Simulation summary

r²SCAN gives heavily doped InGaZnO$_{4}$ (R3m) in which 1.4×10²¹ tantalum atoms per cm³ replace 11.1% of the gallium atoms (Ga and Zn on separate crystal planes, periodically arranged neutral dopants, cell fixed to the undoped r2SCAN one, site point group m, spin-orbit interaction omitted) (remark: not checked against measurements; another form is close in energy, and other methods may prefer it) a mean energy of the lowest Ta d level in the conduction band (above the valence band edge) of 3.96 eV, a bottom of the lowest Ta d level in the conduction band (above the valence band edge) of 3.81 eV, a top of the lowest Ta d level in the conduction band (above the valence band edge) of 4.01 eV, a filling of the lowest Ta d level in the conduction band of 0.0 % and a share on Ta of the lowest Ta d level in the conduction band of 61 %.